Within r2SCAN, Pb2BrCl3 (space group Pmn21) is found to have a r2SCAN high-frequency relative permittivity of 5.06. HgIBr (space group Pmmn) was studied in r2SCAN, where its r2SCAN high-frequency relative permittivity equals 5.01. K2PbO3 (space group Cmc2_1, #36) was studied in r2SCAN, where its r2SCAN high-frequency relative permittivity equals 3.43. Within r2SCAN, KBF4 (space group P4/n, #85) is found to have a r2SCAN high-frequency relative permittivity of 1.85. Within r2SCAN, MgSbS2Br (space group C2/m, #12) is found to have a r2SCAN high-frequency relative permittivity of 6.49. Within r2SCAN, ZnScInS4 (space group Imma) is found to have a r2SCAN high-frequency relative permittivity of 6.73. Within r2SCAN, CsLaTe2 (space group R-3m, #166) is found to have a r2SCAN high-frequency relative permittivity of 5.51. Within r2SCAN, LiScSiO4 (space group Pmn2_1, #31) is found to have a r2SCAN high-frequency relative permittivity of 3.23. LiAuF4 (space group C2/c, #15) was studied in r2SCAN, where its r2SCAN high-frequency relative permittivity equals 2.67. Tl2InBr3 (space group P-3m1, #164) was studied in r2SCAN, where its r2SCAN high-frequency relative permittivity equals 6.16. LiAlSeBr2 (space group Cc, #9) was studied in r2SCAN, where its r2SCAN high-frequency relative permittivity equals 3.38. Within r2SCAN, Be5(BF4)2F8 (space group C2) is found to have a r2SCAN high-frequency relative permittivity of 1.72.